formula  symmetry  case  functional  remark  result
PF3 adsorbate on Mo3Si(110), Si-terminated  -  -  rev-vdW-DF2  -  ΔZPE of adsorption 0.05 eV; q_Bader(ads) -0.21 e; ΔΦ (after minus before adsorption) at one adsorbate per 1.35 nm² 0.23 eV; maximum harmonic vibrational wavenumber of the adsorbate 806 cm-1
gas-phase protolysis WH2Cp2 + HCl → WH2CpCl + CpH  -  -  r2SCAN-D4//ωB97X-D3(BJ)  the same calculation in ωB97M-V missed its lab check on transition metals' reaction enthalpies  enthalpy of reaction at 298 K 108.0 kJ mol⁻¹
amorphous Al2O3 with 7.2 OH groups/nm²  -  Cl atom (in C3H7Cl2Si; bonded to Si; one of 2 alike) of reacted Si(nPr)Cl3 (split into C3H7Cl2Si (on O) and Cl (with no bond to the surface)), coverage 0.90 per nm²  r2SCAN ΔSCF on r2SCAN+rVV10 geometries  not checked against measurements; one small patch, and a learned potential made the glass; the surface is metastable, as it has a lower form; other products may be lower  core-level Cl 2p3/2 binding-energy shift (relative to Cl bonded to Si in gaseous Si(nPr)Cl3) -0.85 eV; initial-state part of the Cl 2p3/2 shift (relative to Cl bonded to Si in gaseous Si(nPr)Cl3) -0.04 eV; final-state (screening) part of the Cl 2p3/2 shift (relative to Cl bonded to Si in gaseous Si(nPr)Cl3) -0.81 eV
tetragonal CuAl2 (copper dialuminide)  I4/mcm  vacancy-mediated migration of Mo, on Al's site, paired with a vacancy of Al  optB86b-vdW on r2SCAN geometries  not checked against measurements; activation energies built on it missed their lab check  migration energy in the (110) plane 1.21 eV; upper bound on the barrier to 3D long-range migration, E_m 2.62 eV; energy of the highest solute–vacancy exchange transition state above the lowest-energy solute–vacancy pair 1.21 eV
clean 2×1-reconstructed Si(001) surface  -  band of the bend of SiH bonded to C and two Si (mixed with the C-Si stretch of SiH2 bonded to C and Si; skeletal bend at C bonded to four Si; the 2nd highest in wavenumber of 3 such; one mode per cell) at the reacting site after the step Si2H6(g) → Si2H5* + H* (at the two atoms of one dimer (bare Si and bare C)), 2.4 nm² cell  r2SCAN+rVV10  not checked against measurements; this method's intensities are noisy on Si and Ge, and weak ones by twofold or more; the product may have lower forms  per-cell infrared absorption intensity for light polarized normal to the surface 1.7 km/mol
wet-chemical step in which aqueous OH⁻ breaks the Si-Cl bond on post-halogen-etch silicon (modeled as the cluster Si(SiH3)3-Cl)  -  3 further explicit waters, etchant at 1 mol/L, direct path with no adduct  r2SCAN-D4/SMD//B3LYP-D4  this method missed its lab check; rough, as its top isn't a saddle  activation free energy at 25 °C (largest rise from the reactants or any earlier minimum) 41.9 kJ mol⁻¹; log10 of the Eyring rate constant per bond (s⁻¹) at 25 °C and 1 M etchant 5.5
InGaZnO4 (amorphous, quench rate = 270 K/ps)  -  Zn atom (bonded to 5 O; 3.87 Å from the defect) at interstitial H (charge -1; as a hydroxyl; nearest metals Zn at 2.2 Å, Zn at 2.3 Å, In at 2.5 Å, In at 2.6 Å and In at 2.7 Å)  LAK on r2SCAN geometries  such values missed their lab check; a learned potential made the glass; metals trap two of the electrons, and in HSE06 such forms are almost never as stable as charge +1; includes a lasting rearrangement of the glass  ⁶⁷Zn quadrupole coupling constant (C_Q) 21.0 MHz
α-tin monoxide  P4/nmm  Rh dopant on a Sn site (RhSn)  HSE06 hybrid DFT  an unsure finite-size correction; less sure for a partly filled d or f shell; this method missed its lab check  acceptor ionization energy (1-/0) 0.06 eV; (1-/0) charge transition level below the CBM 0.29 eV
SiO2 on the polar faces of GaN  -  Ga atom (bonded to 1 H at 1.82 Å and 4 N at 1.97 to 2.02 Å; bonded to the added H; 5.8 Å into the GaN from the interface at the Ga face (0001) of GaN) at interstitial H (charge -1; 5.2 Å into the GaN from the interface at the Ga face (0001) of GaN) in a stack  r2SCAN ΔSCF on HSE06 geometries  atoms' shifts narrowly missed their lab check; one small model of the interface  Ga 2p CLS vs. the mean BE in the defect-free GaN interior -0.68 eV
one K atom on a free-standing pristine SnS2 monolayer with the octahedral 1T structure  -  -  HSE06+rVV10 on r2SCAN+rVV10 geometries  the same calculation in r2SCAN+rVV10 missed its lab check; may not be converged  saddle-point energy for passing through, measured from the free-atom limit 2.59 eV
clean Cu(111) surface  -  reaction Ru(EtCp)2 → C14H17Ru* + H* (by C-H scission; Ru(EtCp)2 = bis(ethylcyclopentadienyl)ruthenium) at a full inhibitor layer of butylphosphonic acid (bound by BuPO3H2 → PC4H10O3* + ½ H2; 5.4 per nm²), less one molecule per cell,, 1.48 nm² cell, gas at 10 Pa  transition-state theory on rev-vdW-DF2//r2SCAN+rVV10  not checked against measurements; an unconfirmed saddle; assumes that the H is carried off; the inhibitors move aside, over an unknown barrier; the reference layer relaxed to a lower form; with estimated vibrations  log₁₀ of the net reaction rate per surface site (s⁻¹) at 150 °C, side reactions ignored -29.2; log₁₀ of the net reaction rate per surface site (s⁻¹) at 250 °C, side reactions ignored -23.7; log₁₀ of the net reaction rate per surface site (s⁻¹) at 350 °C, side reactions ignored -20.0
bilayer of a-Al2O3 on top of a-InGa3Zn2O8  -  model's 5 O atoms bonded to two Zn, one Ga and one In in the amorphous InGa3Zn2O8 in a stack  PBEsol on HSE06 geometries  atoms' shifts narrowly missed their lab check; one small model of the interface  average initial-state O 1s core-level shift relative to the mean binding energy inside the amorphous InGa3Zn2O8 0.16 eV; lowest value of the initial-state O 1s core-level shift (CLS) with the mean line inside the a-InGa3Zn2O8 layer taken as zero -0.12 eV; maximum initial-state O 1s core-level shift relative to the mean line inside the amorphous InGa3Zn2O8 0.69 eV